When zinc-blende BeS in F-43m is calculated with DFT-r2SCAN, the net spin moment is 0.00 μ_B/atom. We ran r²SCAN+U on orthorhombic LiTiVO4 in Imma and found that its net spin moment is 0.00 μ_B/atom. When trigonal Be3NbN3 in P-3m1 is calculated with DFT-r2SCAN, the mean atomic volume is 7.9 Å3/atom. We ran r²SCAN+rVV10 on tetragonal NaNi2P2 in I4/mmm and found that its net spin moment is 0.00 μ_B/atom. We ran DFT-r2SCAN on hexagonal U3HfSb5 in P63/mcm and found that its volumetric mass density is 10.51 g/cm3, its E_compound − E_competing phases is -66 meV atom⁻¹, its crystal binding energy relative to isolated atoms is 4.65 eV per atom and its N(E_F) is 0.60 per eV per atom. When trigonal Be3SbN3 in P-3 is calculated with DFT-HSE06, the calculated electronic band gap is 2.28 eV. When CaICl in P3m1 is calculated with r²SCAN+rVV10, the net spin moment is 0.00 μ_B/atom. When rhombohedral WCl3 in R-3c is calculated with r²SCAN+U+rVV10, the maximum magnetic moment on an individual atom is 1.86 Bohr magnetons, the μ_0M_s is 0.00 T and the E(lowest non-FM order) − E(FM) is -9 meV per magnetic atom. When monoclinic Na11Zr8Ti2S24 in C2/m (double counting: fixed, kelvin: 600) is calculated with PBEsol+DMFT at 600 K with a fixed double counting, paramagnetic, the gap in the paramagnetic DMFT spectral function is 0.0 eV, the m*/m_band (DMFT) is 1.7, the Sommerfeld constant per formula unit calculated within DMFT is 114.8 mJ/(mol K²), the DMFT long-time local moment along one axis in the paramagnetic state, maximum over sites is 1.0 Bohr magnetons and the largest instantaneous local magnetic moment along one axis from DMFT is 1.61 Bohr magnetons. We ran r²SCAN+rVV10 on orthorhombic Cs2LiBr3 in Pmmm and found that its calculated E_g (direct) is 4.13 eV. We ran DFT-r2SCAN on KAuSe in P63/mmc and found that its volumetric mass density is 6.41 g/cm3, its E_compound − E_competing phases is 72 meV atom⁻¹, its crystal binding energy relative to isolated atoms is 3.04 eV per atom and its N(E_F) is 0.035 per eV per atom. We ran DFT-HSE06 on NaV2F6 in P4/nbm and found that its E_g (HSE06) is 0.41 eV.